Computed values

Compound	Symmetry	Case	Theory	Remark	Result
amorphous mixed oxide of indium, gallium and zinc in the atomic proportions 3:1:2	-	Zn atom (bonded to 4 O; 3.79 Å from the defect) at an O vacancy holding one H (charge +1; as H on metal; the missing O was bonded to 2 In and 1 Ga; nearest metals In at 2.0 Å, In at 2.4 Å, Ga at 2.4 Å, Ga at 3.2 Å and Zn at 3.5 Å)	DFT-r2SCAN	such values missed their lab check; a learned potential made the glass	⁶⁷Zn NMR quadrupolar coupling parameter C_Q 24.9 MHz; η_Q 0.34
bare α-Al2O3(0001)	-	ligand transfer O* + MoF6 → O-MoF5* + F*, which hands F to a top Al atom (originally bonded to 3 O), 1.37 nm² cell	HSE06-D3(BJ)//r2SCAN+rVV10	not checked against measurements	adsorption energy E_ads prior to reaction, with negative values for exothermic adsorption -2.20 eV
amorphous Si2N2O with 1.7 NH2, 3.4 OH and 3.4 NH per nm²	-	reaction O-H* + SiH3Me → O-SiH2Me* + H2 (SiH3Me = methylsilane), 1.18 nm² cell, gas at 10 Pa	transition-state theory on rev-vdW-DF2//r2SCAN+rVV10	this method missed its lab check on sticking probabilities; its edge-sharing tetrahedra may be unusually reactive; one patch of a glass that a learned potential made; the slab has a lower form	log10(net TOF / s⁻¹) at 150 °C, without competing reactions -10.7; log10(net TOF / s⁻¹) at 250 °C, without competing reactions -8.6; log10(net TOF / s⁻¹) at 350 °C, without competing reactions -7.1; log10(net TOF / s⁻¹) at 450 °C, without competing reactions -6.0
rutile SnO2	P42/mnm	La on Sn's site	DFT-HSE06	-	d_min(La–O), q = +1 2.19 Å; La displacement from the ideal lattice site, charge state +1 0.57 Å; d_min(La–O), q = 0 2.25 Å; La displacement from the ideal lattice site, charge state 0 0.34 Å; d_min(La–O), q = -1 2.27 Å; La displacement from the ideal lattice site, charge state -1 0.25 Å
pair of neutral C and W atoms in vacuum	-	lowest electronic state found, spin-unrestricted	scalar-relativistic r2SCAN	-	net number of unpaired electrons at 1.3 Å 2; net number of unpaired electrons at 1.4 Å 2; net number of unpaired electrons at 1.5 Å 2
the third transition state in the aqueous cleavage of the In-O bond of In(OH)2(H2O)-OGa(OH)2(H2O) (a cluster model of an oxide of In, Ga, Zn or Sn, such as IGZO or ITO) by HF2⁻	-	3 further explicit waters, etchant at 1 mol/L, a path on which the metal first binds the new group; at this point: In-O breaks	ωB97M-V/SMD//B3LYP-D4	-	WBI of the In–O bond to the leaving group 0.04; IAO charge on the central In atom 1.63 e; leaving-oxygen IAO charge -0.88 e
La2IrIn8	P4/mmm, tetragonal	r2SCAN structure	LAK + Boltzmann transport with a constant mean free path	the same calculation in r2SCAN missed its lab check; so anisotropic that a polycrystal's value can lie far from the mean	n_H(295 K) from the magnitude of the mean Hall coefficient 1.44 ×10²² cm⁻³; 295 K Hall mobility per nm of MFP 2.40 cm2/V·s
one Ir atom adsorbed on bare β-Mo2N-type tetragonal W2N(001)	-	including any reaction with the surface	RPBE	the same calculation in r2SCAN+rVV10 missed its lab check; it reacts with the surface, and a lower structure may well be missing; the surface is metastable, as it has a lower form	adatom binding energy E_b, free-atom reference (positive = bound) 6.55 eV
amorphous SiO2 surface at a coverage of 4.1 OH per nm²	-	C atom (in C4H8O; bonded to 2 H and 2 C; C-C 1.52 Å) of reacted butanal (inserted into a surface Si-O bond), coverage 0.69 per nm²	HSE06 ΔSCF on r2SCAN+rVV10 geometries	its lab check passed, but had no case like this; one small patch, and a learned potential made the glass; the surface is metastable, as it has a lower form; other products may be lower	C 1s binding energy (referenced to the vacuum level of the adsorbate-free surface, calibrated to one measured line) 290.22 eV
surface reaction SiH2Cl2* → SiH2Cl* + Cl* on the Si-terminated PtSi(011) surface (axes b < a < c)	-	-	harmonic transition-state theory on r2SCAN+rVV10//rev-vdW-DF2	the same calculation in rev-vdW-DF2 missed its lab check on barriers	log10(k_1/s⁻¹), forward step, T = 200 °C 8.1; log10(k_1/s⁻¹), forward step, T = 300 °C 8.8; log10(k_1/s⁻¹), forward step, T = 400 °C 9.3; log₁₀(k_−1/s⁻¹), reverse step, per site with θ = 1 for each reacting adsorbate, T = 300 °C -4.7; log10 of the probability of reaction per surface impingement from the gas at 300 °C -3.7
rhombohedral BTO	-	gallium dopant on a titanium site	DFT-r2SCAN	-	number of unpaired spins in charge state +1 0.0; number of unpaired spins in charge state 0 1; number of unpaired spins in charge state -1 0.0
Sr and Ge co-doped wurtzite GaN (8.33% and 8.33% of cation sites, respectively)	-	stress-free, one quasi-random Ga40Sr4Ge4N48 cell	r2SCAN+rVV10	-	mean Z*_⊥(Ga), perpendicular to c 2.67 e; mean Born dynamical charge of Ga along [0001] or [001] (c axis) 2.79 e; mean Z*_⊥(Sr), perpendicular to c 2.29 e; mean Born dynamical charge of Sr along [0001] or [001] (c axis) 2.42 e; mean Z*_⊥(Ge), perpendicular to c 3.13 e; mean Born dynamical charge of Ge along [0001] or [001] (c axis) 3.34 e